Computed values

With MACE-MPA-0 (machine-learned potential), we obtain for trigonal V3Ta2CN4 (P3m1, trigonal) a shear modulus (VRH average) of 113.3 GPa, an E_VRH of 303.1 GPa, an elastic stiffness constant C11 of 514.5 GPa, an elastic stiffness constant C12 of 207.7 GPa, an elastic stiffness constant C13 of 188.6 GPa and an elastic stiffness constant C33 of 590.9 GPa.

Calculations on tetragonal Na4OBrI (I4mm, tetragonal) with SevenNet-l3i5 (machine-learned potential) yield a shear modulus (VRH average) of 11.56 GPa, an E_VRH of 29.26 GPa, an elastic stiffness constant C11 of 41.39 GPa, an elastic stiffness constant C12 of 11.66 GPa, an elastic stiffness constant C13 of 12.60 GPa and an elastic stiffness constant C33 of 32.02 GPa.